Calculated properties

Q: What does r²SCAN give for Zn6Mg3Ba2 (Cmmm, no. 65)?
A: The average QTAIM charge of Ba is 1.26 e, the average QTAIM charge of Mg is 1.15 e and the average QTAIM charge of Zn is -0.99 e.

Q: What does r²SCAN give for Sc2PtGa (P21/m)?
A: The stiffness coefficient c46 is -0.4 GPa.

Q: What does r²SCAN give for V2MgCuO7 (P2/c, no. 13)?
A: The hole effective mass along [101] is 23 m0.

Task: estimate the r2SCAN+rVV10 result for Rb2MnSc2Se6 (C2/m).
Answer: mean Mn spin moment together with the spin it induces in its surroundings 3 μ_B

Q: What does r2SCAN+rVV10 shifted to the HSE06 gap give for ScCsP2Se3S4 (C2, no. 5)?
A: The long-wavelength index of refraction is 2.29, the clamped-ion dielectric permittivity ε(∞) is 5.25, the index of refraction n for 589 nm light is 2.44, the zero-frequency electronic birefringence Δn(0) is 0.155, the refractive-index anisotropy at 589 nm is 0.234 and the threshold energy for direct absorption of 1 per micrometer is 2.79 eV.

Task: estimate the r²SCAN result for Al5FeZr (P4/mmm, no. 123).
Answer: d ln μ/d ln V of the magnetic moment μ 3.99 and bulk modulus under hydrostatic loading 109 GPa

Task: estimate the r2SCAN shifted to the HSE06 gap result for TiLiCsS3 (Cmcm, no. 63).
Answer: refractive index n_a at 589 nm 2.49, index of refraction for b-polarized light (589 nm) 2.51 and refractive index along the c axis at 589 nm 2.89

Task: estimate the r²SCAN result for FeMo3Nb4 (Pmmm, no. 47).
Answer: magnetic moment per atom 0.00 μB per atom